Calculations on LaF3 (lanthanum trifluoride) (space group Pnma) with DFT-r2SCAN yield a mean Bader atomic volume of lanthanum of 17.1 Å³ and a mean Bader atomic volume of fluorine of 13.4 Å³. With DFT-HSE06, we obtain for K2NbBr6 (potassium hexabromoniobate(IV)) (space group I4/mmm) a max. abs. magnetic moment per Nb atom (within atomic spheres) of 0.69 μ_B. Calculations on Fe5Si2B (space group I4/mcm) with DFT-r2SCAN yield a mean Bader charge on iron atoms of 0.17 e, a mean Bader charge on silicon atoms of -0.12 e and a mean Bader charge on boron atoms of -0.61 e. With DFT-r2SCAN, we obtain for Y2Au3Ga5 (space group Cmc21) a ΔH_f of -0.66 eV/atom. Calculations on Y5W2C7 (space group Cmmm) with DFT-r2SCAN yield a calculated energy band gap of 0.00 eV. Calculations on Ba4Th3PuN8 (space group R-3m) with DFT-r2SCAN yield an on-site magnetic moment m_Pu of 3.78 μ_B. Calculations on CaCo2GeSi (space group I4mm) with DFT-r2SCAN yield a nearest-neighbour bond length d(Co–Si) of 2.24 angstrom, a nearest-neighbour bond length d(Co–Ge) of 2.32 angstrom and a nearest-neighbour bond length d(Ca–Ge) of 3.05 angstrom. Calculations on Sr6Ga5N (space group R-3c) with DFT-r2SCAN (remark: metallic, and in good metals electrons carry most of the heat) yield a bulk/shear modulus ratio of 1.54, a speed of sound (longitudinal) of 4.01 km/s, a transverse elastic wave velocity v_t of 2.37 km/s, a mean sound speed of 2.63 km/s, a Debye temperature θ_D of 259 K and a theoretical minimum κ_L of 0.53 W/(m K).